First-principles data

Task: estimate the PET-OMAD-S (machine-learned potential) result for HgZn4As3 (mercury zinc arsenide) in R-3m, rhombohedral (remark: without LO-TO splitting).
Answer: highest zone-center phonon frequency 209 cm⁻¹

Task: estimate the sX-LDA result for TlCdCrBr6 in P312 (on the lattice of TlCdCrCl6).
Answer: net magnetic moment 0.33 μB per atom

Task: estimate the r2SCAN meta-GGA result for ε-Au3In (shear strain of +0.75% between the [010] and [100] directions).
Answer: mean distance to the nearest neighbour 2.908 Å, shortest distance from In to its first shell of neighbours 2.904 Å and longest distance from In to its first shell of neighbours 3.036 Å

Q: What does DFT (PBEsol) give for Ir3GaGe2 (iridium gallium germanide) in P6/mmm, hexagonal?
A: The density of states within about 0.2 eV of the Fermi level is 0.463 states/eV per atom, the shear modulus (Hill average) is 83.79 GPa, the Young's modulus (Hill average) is 220.6 GPa, the elastic constant C11 is 313.5 GPa, the elastic constant C12 is 151.5 GPa and the elastic constant C13 is 133.5 GPa.

Task: estimate the r2SCAN meta-GGA result for In7NP6 in I-4m2, tetragonal.
Answer: computed band gap 0.58 eV

Q: What does DFT-LDA give for TaS2 (tantalum sulfide) in R-3m, rhombohedral?
A: The density of states within about 0.2 eV of the Fermi level is 0.475 states/eV per atom and the mean Fermi velocity is 5.460 10⁵ m/s.

Q: What does HSE06 hybrid DFT give for intermetallic FeRuPt4Ni4 in P4mm, tetragonal (-0.75% equibiaxial strain in (110)) (remark: doubtful)?
A: The energy relative to the unstrained cell is -0.297 meV/atom and the mean in-plane stress, positive in tension is -1.439 GPa.

Task: estimate the DFT (PBEsol) result for Cd6Co in R-3 (remark: without LO-TO splitting).
Answer: highest zone-center phonon frequency 153 cm⁻¹